r²SCAN run on Cd₂Zn₄S₂TeSe₃ (C2) finished: excess enthalpy over a mechanical mixture of C222 CdZn₂STe₂ and C222 CdZn₂SSe₂ = 9.392 meV per atom